With r2SCAN, we obtain for Sn on Ga's site with added H near the interface of amorphous Al2O3 on amorphous InGa3Zn2O8 (2.2 Å into the amorphous InGa3Zn2O8 from interface 1) (remark: one site in one model; not checked against measurements) a binding energy (positive if bound) relative to a free H atom (Fermi level at the VBM of amorphous InGa3Zn2O8) of 4.44 eV, a binding energy (positive if bound) relative to a free H atom (Fermi level at mid-gap of amorphous InGa3Zn2O8) of 3.58 eV and a binding energy (positive if bound) relative to a free H atom (Fermi level at the CBM of amorphous InGa3Zn2O8) of 2.73 eV. With r2SCAN+rVV10//rev-vdW-DF2, we obtain for the reaction Rh(C2H4)2(Cp)* → Rh(C2H4)(Cp)* + C2H4* on Si-terminated MnP-type RhSi(011) (axes b < a < c) (remark: the same calculation in rev-vdW-DF2 missed its lab check) an activation barrier from the adsorbed reactant of 0.61 eV and an energy of the transition state relative to the gas-phase reactant of -0.52 eV. Calculations on dissociation of adsorbed SiF3I into adsorbed SiF3 and an adsorbed I atom on Ni-terminated δ-Ni2Si(100) (axes b < a < c) with rev-vdW-DF2 (remark: not checked against measurements) yield a reaction energy (each species adsorbed separately) of -1.54 eV. Calculations on the electron-induced dipolar dissociation of gaseous Pd(OH)2 into Pd(OH)⁺ and OH⁻ with r2SCAN-D4//ωB97X-D3(BJ) (remark: not checked against measurements) yield a thermochemical threshold energy at 0 K of 10.01 eV. With PBE0-D3(BJ)/SMD//B3LYP-D4, we obtain for the aqueous cleavage of the Si-N bond of Si(OH)-NH at a corner of the cage Si4(NH)6, whose other corners bear H (a cluster model of silicon nitride) by H3PO4 (3 further explicit waters, etchant at 1 mol/L, associative path) (remark: this method missed its lab check) a Gibbs energy of the reactant complex relative to the separated reactants (25 °C) of -29.1 kJ/mol, a Gibbs energy of the first transition state relative to the separated reactants (Si-O forms, 25 °C) of -8.8 kJ/mol, a Gibbs energy of the intermediate relative to the separated reactants (adduct, 25 °C) of -35.8 kJ/mol, a Gibbs energy of the second transition state relative to the separated reactants (Si-N breaks, 25 °C) of -19.8 kJ/mol and a Gibbs energy of the product complex relative to the separated reactants (25 °C) of -130.6 kJ/mol. With optB88-vdW//r2SCAN+rVV10, we obtain for the reaction Hacac → C5H7O2* + H* (by C-H scission, with further changes of bonds; Hacac = acetylacetone (enol)) on bare (001) face of TiSi2 in the C54 structure (Strukturbericht notation) (1.57 nm² cell) (remark: r2SCAN+rVV10 missed its lab check on barriers; the slab has a lower form) an activation barrier (from the adsorbed state) of 1.50 eV and a transition-state energy (relative to the separated reactants) of -0.88 eV. Calculations on the reaction Si-N + CH3OH → Si-OCH3 + H-N of one molecule with one Si-N bond in hydrogenated amorphous silicon carbonitride (SiCN:H) with 39% H (modelled as Si36N22C28H54) (at one 1.75 Å bond picked for a low transition state, with the attacked Si bonded to 1 H and 3 N, and the leaving N to 3 Si at angles of 113° and 122° to the bond) with r2SCAN+rVV10 (remark: the glass is a bond-switching model; the highest of 2 saddles) yield a calculated gap of the cell at Γ (at the transition state) of 3.98 eV. Calculations on SiCl2F* → SiClF* + Cl* on the Si-terminated (10-11) surface of hexagonal MoSi2 with harmonic transition-state theory on rev-vdW-DF2 (remark: this method missed its lab check on barriers; the saddle has no imaginary mode on a rigid slab) yield a log10 of the forward rate constant in s⁻¹ (200 °C) of 11.5, a log10 of the forward rate constant in s⁻¹ (300 °C) of 11.6, a log10 of the forward rate constant in s⁻¹ (400 °C) of 11.7 and a log10 of the backward rate constant in s⁻¹ (300 °C, per site at unit coverages) of 6.2. Calculations on butylamine adsorbed on amorphous Al2O3 with 7.2 OH per nm² (1.11 nm² cell) with r2SCAN+rVV10 (remark: not checked against measurements; one patch of a glass that a learned potential made; the slab has a lower form) yield a molecular adsorption energy (negative if bound) of -1.68 eV. Calculations on a Si dangling bond (three C back bonds) near the interface of SiO2 with the polar faces of 4H-SiC (0.8 Å into the 4H-SiC from interface 1, the Si face, (0001), of 4H-SiC against SiO2, total charge 0, reaction: Si• + NH3 → Si-NH2 + H) with LC-ωPBE (remark: one path at one site in one model; an end point may not be fully relaxed; more than one step, with one saddle converged; not checked against measurements) yield an energy of the transition state relative to the neutral dangling bond alone and NH3 in the gas of 2.64 eV. With rev-vdW-DF2, we obtain for Si-terminated Mo5Si3(110) with an adlayer of Cl atoms (1.01 nm² cell) (remark: not checked against measurements; the surface itself rearranges) a mean formation energy per adsorbate (14.9 per nm², against Cl2(g)) of -1.10 eV. With B2GP-PLYP-D3(BJ)//ωB97X-D3(BJ), we obtain for the gas-phase dissociative electron attachment e⁻ + AlH2(OEt) → AlH2 + OEt⁻ (remark: not checked against measurements) a thermochemical threshold energy at 0 K of 3.35 eV. With ωB97M-V/SMD//B3LYP-D4 with no outer waters, we obtain for the aqueous equilibrium [Cu(H2O)6]²⁺ + C6H4NO2⁻ ⇌ [Cu(C6H4NO2)(H2O)4]⁺ + 2 H2O (ligand, in any protonation state: picolinate) (remark: this method missed its lab check; the method's mean absolute error on like measurements is 8.1 log units) a log10 of the binding constant at 25 °C of 16.8 and a standard Gibbs energy of reaction at 25 °C of -95.9 kJ/mol. With r2SCAN+rVV10, we obtain for the reaction SiH3* → SiH2* + H* (decomposition of an adsorbed fragment; the group's H moves to a surface Si atom that is three or more bonds from its site, and its Si atom bonds to a surface Si atom that is two bonds from its site) at the two atoms of one dimer (Si-SiH3 and Si-H) on otherwise clean Si(001)-2×1, with one P atom just under the site (2.36 nm² cell) (remark: a bare dimer is flat rather than buckled in some state) a length of the new H-Si bond in the product of 1.49 Å and a length of the new Si-Si bond in the product of 2.40 Å. With r2SCAN, we obtain for v_Ti-mediated Re_Ti diffusion in delta-titanium nitride (path: the lowest for long-range travel) (remark: a rival form or path lies close; not checked against measurements) a migration volume (positive if pressure raises the barrier) of 7.4 Å³, a slope of the migration barrier with tensile biaxial strain in the (001) plane (minimum over orientations) of -383 meV/%, a slope of the migration barrier with tensile biaxial strain in the (001) plane (maximum over orientations) of -131 meV/%, a slope of the migration barrier with tensile strain under uniaxial stress along [100] (minimum over orientations) of -157 meV/% and a slope of the migration barrier with tensile strain under uniaxial stress along [100] (maximum over orientations) of 49 meV/%. Calculations on an O atom (bonded to 1 In, 1 Ga and 1 Zn; to 2 In and 1 Ga without the defect; 3.59 Å from the defect) at interstitial H (charge -1; as a hydroxyl; nearest metals Ga at 2.4 Å, In at 2.6 Å, In at 2.6 Å, In at 2.6 Å and In at 2.9 Å) in a-In–Ga–Zn–O with cation ratio In:Ga:Zn = 2:2:1 with r2SCAN (remark: such values missed their lab check; a learned potential made the glass; it may ionize in a larger cell; metals trap two of the electrons, and in HSE06 such forms are almost never as stable as charge +1) yield a quadrupole coupling C_Q of ¹⁷O of 4.95 MHz and a field-gradient asymmetry η of 0.57.